DFT results

Ga3AsSb2 [P3m1], sulfur substitutional on antimony (site 1 of 2), biaxially strained by +3% in the (0001) plane ({111} in cubic notation), substituted fraction 1/8 by r²SCAN (remark: doubtful) -> DOS near E_F (about ±0.4 eV) 0.114 states/eV per atom
AlGaN2 [P3m1], (11-20)-oriented surface, 9.4 Å thick layer by PBEsol+D3 -> ionization energy 5.82 eV
lithium bismuthate (LiBiO3) [R-3c], (11-20)-oriented surface, 5.5 Å thick layer by TPSS -> theoretical band-gap energy 0.54 eV [measured: bulk LiBiO3 (Pccn): optical gap = 1.7 eV (diffuse reflectance)]
Hf2GeSiO8 [I-4], nitrogen substitutional on oxygen (next to 1 Ge), x_N = 12.5% by HSE06@PBE (remark: doubtful) -> theoretical width of the largest electronic gap close to E_F 2.818 eV